Calculated properties

* orthorhombic Cu2SiS3 (space group Cmc2_1): HSE lattice constant a 11.00 Å, lattice constant b 6.418 Å, lattice constant c 6.052 Å, density 3.907 g/cm³, mean distance to the nearest neighbour 2.171 Å, mean distance from S to its 4 nearest neighbours 2.266 Å [lab value: a = 3.684, c = 6.004 Å (high-temperature form, 298 K, on the paper's own axes), density = 3.81 g/cm³ (high-temperature form)]
* tetragonal UCuSb2 (space group P4/nmm), (1 0 0) face, 6.4 Å film: LDA work function 4.1 eV
* Mg2La3Au3Sn (space group Amm2), Ag substituting for Mg, 1 in 8: HSE (remark: doubtful: it includes the strain energy of another functional's geometry) substitution energy 0.5 eV
* orthorhombic La3Pd (space group Cmcm): PET-OMat-S (machine-learned potential) volume 32 Å³/atom
* tetragonal Sc4CSeS2 (space group I4/mmm): HSE computed band gap 0.0 eV
* cubic TiPdZnAl (space group F-43m): optB86b-vdW (remark: doubtful: it includes the strain energy of another functional's geometry) formation energy -0.5 eV/atom
* monoclinic tantalum tetrachloride (TaCl4) (space group C2/m), V_Cl^0 (site 2 of 3), 40-atom cell, Cl-rich: r²SCAN+D3(BJ) formation energy 3.5 eV
* Ca2PbBr6, Cl_Br (next to 1 Ca and 2 Pb) in a sheet, 1 in 18: r²SCAN ionization potential 7.4 eV
* monoclinic BaPb3O4 (space group Pm): r²SCAN+D3(BJ) hole mass (harmonic mean over directions) 0.991 m_e
* cubic ScNbCo4 (space group F-43m), V_Sc^0, 24-atom cell: LDA density of states within about 0.4 eV of the Fermi level 1.331 states/eV per atom
* Ta3NbO10 (space group P1): GW (G₀W₀@r²SCAN) computed widest gap near the Fermi level 4.515 eV, computed gap between filled and empty levels 4.515 eV
* Ir4Ni (space group R-3m), Ag substituting for Ni, 1 in 7: r²SCAN substitution energy 1.0 eV
* tetragonal Sc4Ir3Ni (space group I4/mmm), Fe_Ir (site 1 of 2), 1 in 12: r²SCAN lattice constant a 4.477 Å, lattice constant c 12.97 Å, mean distance from the doped site to its 8 nearest neighbours 2.723 Å, change in volume per atom -0.719 %
* tetragonal Zr5Fe4Co (space group P4/mmm): MACE-MPA-0 (machine-learned potential) bulk modulus 129 GPa
* tetragonal LaAgOSe (space group P4/nmm), Cd_Ag, 1 in 8: r²SCAN substitution energy 0.8 eV
* trigonal Ga2BP3 (space group P3m1), V_P^0 (next to 3 B and 1 Ga), 24-atom cell, from the pure elements: r²SCAN formation energy 2.6 eV